Computed values

Q: What does DFT (PBE) give for the Co-Au-Sn compound Co3Au3Sn2 (P-6m2)?
A: The magnetization M is 0.41 Bohr magnetons per atom.